crystal & space group & theory & result & observed \\
\hline
BiZrO4 & P-1 & derived from AMSET without the carriers' screening of phonons (r2SCAN's bands fitted to HSE06's, with spin-orbit coupling), and from the phonons' Boltzmann equation (r2SCAN) & peak figure of merit with electrons at 900 K for the lattice scaled from 300 K 0.127 & - \\
chalcopyrite CuGaTe2 & I-42d & an optimally tuned hybrid with spin-orbit coupling & theoretical band gap 1.2 eV & band gap = 1.18 eV (chalcopyrite) \\